| Compound | Space group | Theory | Result |
|---|---|---|---|
| Ca₄FeO₈Pt | Cmmm, no. 65 | DFT (PBEsol) | magnetic moment 0.28 μB/atom |
| Sr2LaMg3Pd6Hg3 | F222 | DFT (r2SCAN) | crystallographic density Dx 8.175 g cm⁻³; avg. NN distance rNN 2.811 Å; lattice constant a 5.932 Å; cell parameter along the b axis 12.55 Å; lattice parameter c 17.76 Å; average distance from Sr to its 8 nearest neighbors 3.262 Å |